compound	functional	remark	base-10 logarithm of the desorption rate constant in s⁻¹ at 200 °C	base-10 logarithm of the desorption rate constant in s⁻¹ at 300 °C	base-10 logarithm of the desorption rate constant in s⁻¹ at 400 °C
Cl adatom on the Al-terminated (101̄1) surface of Ni₂Al₃	detailed balance with unit sticking on rev-vdW-DF2	this method missed its lab check on binding energies	-31.8	-23.8	-18.2
AlH2Cp adsorbed on Al/Cu-terminated θ-CuAl2(101)	detailed balance with unit sticking on RPBE//rev-vdW-DF2	the same calculation in rev-vdW-DF2 missed its lab check on binding energies	12.1	13.0	13.6
HCl adsorbed on the Al/Cu-terminated (001) surface of η2-CuAl, indexed with b < c < a	detailed balance with unit sticking on optB88-vdW//rev-vdW-DF2	the same calculation in rev-vdW-DF2 missed its lab check on binding energies	10.8	11.4	11.8
CH₃CH(CH₃)NCHCHNC(CH₂)CH₃(ads) on the mixed Ni–Si termination of NiSi(010) (unit cell edges b < a < c)	detailed balance with unit sticking on RPBE//rev-vdW-DF2	the same calculation in rev-vdW-DF2 missed its lab check on binding energies; may include a sideways shift of the top layer, which this method favours	-0.2	3.5	6.1